Relaxed structures from a DFT study of cyclo[C(CHCH3)CHCHCHCH] adsorbed on Rh(100)

They can include metastable forms and reference structures, such as a clean host or a free molecule. Learned potentials proposed many of the starting structures, and made any amorphous part.

A slab (C7H8Rh80), relaxed in rev-vdW-DF2 with the first 48 atoms held:
95
Lattice="10.7803 0 0 0 10.7803 0 0 0 25" pbc="T T F"
Rh 0 0 6
Rh 2.695 0 6
Rh 5.39 0 6
Rh 8.085 0 6
Rh 0 2.695 6
Rh 2.695 2.695 6
Rh 5.39 2.695 6
Rh 8.085 2.695 6
Rh 0 5.39 6
Rh 2.695 5.39 6
Rh 5.39 5.39 6
Rh 8.085 5.39 6
Rh 0 8.085 6
Rh 2.695 8.085 6
Rh 5.39 8.085 6
Rh 8.085 8.085 6
Rh 1.347 1.347 7.906
Rh 4.043 1.347 7.906
Rh 6.738 1.347 7.906
Rh 9.433 1.347 7.906
Rh 1.347 4.043 7.906
Rh 4.043 4.043 7.906
Rh 6.738 4.043 7.906
Rh 9.433 4.043 7.906
Rh 1.347 6.738 7.906
Rh 4.043 6.738 7.906
Rh 6.738 6.738 7.906
Rh 9.433 6.738 7.906
Rh 1.347 9.433 7.906
Rh 4.043 9.433 7.906
Rh 6.738 9.433 7.906
Rh 9.433 9.433 7.906
Rh 0 0 9.811
Rh 2.695 0 9.811
Rh 5.39 0 9.811
Rh 8.085 0 9.811
Rh 0 2.695 9.811
Rh 2.695 2.695 9.811
Rh 5.39 2.695 9.811
Rh 8.085 2.695 9.811
Rh 0 5.39 9.811
Rh 2.695 5.39 9.811
Rh 5.39 5.39 9.811
Rh 8.085 5.39 9.811
Rh 0 8.085 9.811
Rh 2.695 8.085 9.811
Rh 5.39 8.085 9.811
Rh 8.085 8.085 9.811
Rh 4.04 1.348 11.723
Rh 6.735 1.345 11.728
Rh 1.345 1.351 11.721
Rh 9.433 1.351 11.726
Rh 1.345 4.043 11.727
Rh 4.042 4.044 11.733
Rh 6.737 4.048 11.743
Rh 9.424 4.052 11.739
Rh 1.348 6.74 11.728
Rh 4.051 6.741 11.748
Rh 6.74 6.737 11.745
Rh 9.428 6.739 11.744
Rh 1.347 9.436 11.723
Rh 4.048 9.428 11.735
Rh 9.431 9.431 11.733
Rh 6.735 9.421 11.751
Rh 2.684 0.006 13.546
Rh 5.381 0.026 13.547
Rh 8.093 0.004 13.546
Rh 5.382 2.689 13.547
Rh 8.086 2.667 13.546
Rh 0.028 5.389 13.546
Rh 2.691 5.388 13.549
Rh 0.009 8.094 13.549
Rh 2.672 8.094 13.544
Rh 10.779 0.001 13.552
Rh 0.002 2.693 13.554
Rh 2.695 2.696 13.553
Rh 5.399 5.396 13.607
Rh 8.082 8.079 13.616
Rh 8.125 5.351 13.679
Rh 5.351 8.12 13.706
C 5.924 5.855 15.611
C 6.153 7.319 15.63
C 7.612 7.565 15.63
C 7.245 5.228 15.708
C 8.252 6.249 15.714
C 5.128 8.29 15.84
H 7.391 4.214 16.083
H 9.269 6.113 16.084
H 4.142 7.875 16.093
H 6.359 10.069 16.096
H 5.064 5.441 16.153
H 8.029 8.421 16.174
H 4.598 10.352 16.205
C 5.405 9.639 16.444
H 5.454 9.56 17.546

A slab (C7H8Rh80), relaxed in rev-vdW-DF2 with the first 48 atoms held:
95
Lattice="10.7803 0 0 0 10.7803 0 0 0 25" pbc="T T F"
Rh 0 0 6
Rh 2.695 0 6
Rh 5.39 0 6
Rh 8.085 0 6
Rh 0 2.695 6
Rh 2.695 2.695 6
Rh 5.39 2.695 6
Rh 8.085 2.695 6
Rh 0 5.39 6
Rh 2.695 5.39 6
Rh 5.39 5.39 6
Rh 8.085 5.39 6
Rh 0 8.085 6
Rh 2.695 8.085 6
Rh 5.39 8.085 6
Rh 8.085 8.085 6
Rh 1.347 1.347 7.906
Rh 4.043 1.347 7.906
Rh 6.738 1.347 7.906
Rh 9.433 1.347 7.906
Rh 1.347 4.043 7.906
Rh 4.043 4.043 7.906
Rh 6.738 4.043 7.906
Rh 9.433 4.043 7.906
Rh 1.347 6.738 7.906
Rh 4.043 6.738 7.906
Rh 6.738 6.738 7.906
Rh 9.433 6.738 7.906
Rh 1.347 9.433 7.906
Rh 4.043 9.433 7.906
Rh 6.738 9.433 7.906
Rh 9.433 9.433 7.906
Rh 0 0 9.811
Rh 2.695 0 9.811
Rh 5.39 0 9.811
Rh 8.085 0 9.811
Rh 0 2.695 9.811
Rh 2.695 2.695 9.811
Rh 5.39 2.695 9.811
Rh 8.085 2.695 9.811
Rh 0 5.39 9.811
Rh 2.695 5.39 9.811
Rh 5.39 5.39 9.811
Rh 8.085 5.39 9.811
Rh 0 8.085 9.811
Rh 2.695 8.085 9.811
Rh 5.39 8.085 9.811
Rh 8.085 8.085 9.811
Rh 1.358 1.347 11.73
Rh 9.425 1.348 11.716
Rh 1.349 4.038 11.737
Rh 6.728 4.041 11.743
Rh 9.422 4.047 11.73
Rh 1.352 6.734 11.723
Rh 4.043 6.728 11.729
Rh 6.734 6.742 11.729
Rh 9.426 6.741 11.723
Rh 1.357 9.423 11.72
Rh 4.052 9.432 11.729
Rh 6.745 9.439 11.745
Rh 9.426 9.429 11.731
Rh 4.042 1.353 11.752
Rh 6.741 1.35 11.757
Rh 4.029 4.03 11.756
Rh 10.777 5.426 13.534
Rh 0.006 8.078 13.543
Rh 2.718 10.748 13.544
Rh 0.013 10.767 13.547
Rh 8.139 0.024 13.647
Rh 5.374 2.697 13.572
Rh 8.091 2.693 13.617
Rh 10.776 2.746 13.588
Rh 2.692 5.39 13.563
Rh 5.388 5.387 13.557
Rh 8.076 5.406 13.551
Rh 2.696 8.076 13.55
Rh 5.39 8.084 13.556
Rh 8.086 8.08 13.558
Rh 5.396 10.773 13.561
Rh 2.639 2.645 13.685
C 10.497 0.525 15.549
C 9.021 0.661 15.568
C 0.304 1.888 15.578
C 8.71 2.106 15.61
C 9.982 2.829 15.64
C 1.738 2.215 15.671
H 2.333 1.313 15.902
H 10.062 3.854 16.003
H 0.202 10.49 16.1
H 7.84 2.465 16.171
H 1.611 4.328 16.217
H 8.425 10.738 16.164
C 2.122 3.405 16.534
H 3.204 3.593 16.494
H 1.852 3.213 17.59
